DFT results

Calculations on NaLiFe2Si4O12 (space group No. 5) with r2SCAN+U yield an E(trial's own order) − E(lowest order found, collinear or not) of 0.0 meV per magnetic atom, an energy gain of noncollinear order at fixed geometry of 0.0 meV per magnetic atom, a stabilisation energy of non-collinear magnetic order with respect to the lowest-energy collinear order of 0.0 meV per magnetic atom, a stabilisation energy of non-coplanar magnetic order with respect to the lowest-energy planar or collinear order of 0.0 meV per magnetic atom, an energy gain of the most stable spin configuration, collinear or otherwise, over ferromagnetic alignment of 7 meV per magnetic atom and a magnetisation with non-collinear order allowed of 0.00 T. With DFT (r2SCAN), we obtain for MnTiO3 (space group No. 62) an E(trial's own order) − E(lowest order found, collinear or not) of 0.6 meV per magnetic atom, an energy gain of noncollinear order at fixed geometry of 0.6 meV per magnetic atom, a spin-spin angle θ_ij of the nearest noncollinear pair of 120 deg, a stabilisation energy of non-collinear magnetic order with respect to the lowest-energy collinear order of 0.6 meV per magnetic atom, a stabilisation energy of non-coplanar magnetic order with respect to the lowest-energy planar or collinear order of 0.0 meV per magnetic atom and an energy gain of the most stable spin configuration, collinear or otherwise, over ferromagnetic alignment of 34 meV per magnetic atom. Calculations on Ca3Mo2O7 (space group Cc) with r2SCAN+U yield an E(trial's own order) − E(lowest order found, collinear or not) of 0.0 meV per magnetic atom, an energy gain of noncollinear order at fixed geometry of 0.0 meV per magnetic atom, a stabilisation energy of non-collinear magnetic order with respect to the lowest-energy collinear order of 0.0 meV per magnetic atom, a stabilisation energy of non-coplanar magnetic order with respect to the lowest-energy planar or collinear order of 0.0 meV per magnetic atom, an energy gain of the most stable spin configuration, collinear or otherwise, over ferromagnetic alignment of 39.1 meV per magnetic atom and a magnetisation with non-collinear order allowed of 0.00 T. Calculations on BiFeO4 (space group No. 109) with r2SCAN+U yield an E(trial's own order) − E(lowest order found, collinear or not) of 0.0 meV per magnetic atom, an energy gain of noncollinear order at fixed geometry of 0.0 meV per magnetic atom, a stabilisation energy of non-collinear magnetic order with respect to the lowest-energy collinear order of 0.0 meV per magnetic atom, a stabilisation energy of non-coplanar magnetic order with respect to the lowest-energy planar or collinear order of 0.0 meV per magnetic atom, an energy gain of the most stable spin configuration, collinear or otherwise, over ferromagnetic alignment of 104 meV per magnetic atom and a magnetisation with non-collinear order allowed of 0.00 T.